Compound	Space group	Functional	Remark	ΔE$_f$ [eV per atom]
tetragonal Zr$_5$RuAl$_4$	P4/mmm, #123	r2SCAN meta-GGA	-	-0.5
orthorhombic Ag$_2$In	Immm, #71	r2SCAN meta-GGA	-	0.0
orthorhombic AgCuSn	Imm2, #44	OFR2	doubtful: it includes the strain energy of another functional's geometry	0.1
tetragonal Ti$_3$MoIn$_2$	P4/mmm, #123	DFT-LDA	doubtful: it includes the strain energy of another functional's geometry	-0.3
orthorhombic Ti$_2$PtPdSi$_2$	Pmn2$_1$, #31	r2SCAN meta-GGA	-	-1.0
rhombohedral KLu$_2$NbO$_6$	R3, #146	OFR2	-	-3.1
hexagonal Sc$_2$NbB$_6$	P6/mmm, #191	OFR2	-	-0.9
tetragonal Na$_5$CuO$_2$Te	P4/mmm, #123	r2SCAN meta-GGA	-	-1.2